HSE06 on r2SCAN geometries run on low-density amorphous InGaZnO4 (4.75 g/cm³), O atom (neighbours Ga at 1.83 Å (which has 3 O), Ga at 1.91 Å (4 O), In at 2.17 Å (5 O); 3.24 Å from the defect) at an O vacancy (charge +1; the missing O was bonded to 1 In and 1 Ga; nearest metals Ga at 1.9 Å, In at 1.9 Å, In at 3.2 Å, Zn at 3.5 Å and Zn at 3.9 Å) (remark: a learned potential made the glass; this form is never the stable one in HSE06) finished: s-orbital spin population in the atom's PAW sphere = 0.005 electrons, p-orbital spin population in the atom's PAW sphere = 0.053 electrons